DFT results

Calculations on the cubic TaMn (1 1 0) surface [Pm-3m, #221] (12.8 Å film) with DFT-LDA (remark: doubtful: it includes the strain energy of another functional's geometry) yield a γ_surf of 3.3 J m-2.